[PBEsol+D3] ordered GaSe0.25S0.75 in No. 8: cell volume per atom = 21.8 A^3/atom